quartz (SiO2) (P3221), Pb substitutional on Si, charge -1, spin 1/2, about C1 symmetry, nucleus: O with 2 Si at 1.62 Å, 3.28 Å from the atom with the most spin by r²SCAN on HSE06 geometries (remark: in a test radical the isotropic part was over 25% off the all-electron value) → ¹⁷O isotropic hyperfine coupling constant -10.6 MHz, axial component of the ¹⁷O hyperfine tensor, (A∥ − A_iso)/2 -1.19 MHz